DFT results

Task: estimate the PW91 result for BaK3 [Fm-3m].
Answer: lowest zone-center optical phonon frequency (negative if imaginary) 55.62 cm⁻¹

Q: What does LDA give for Sr2GaTaO6 [I4/m] (-0.5% biaxial strain in the (001) plane)?
A: The calculated E<sub>g</sub> is 4.01 eV.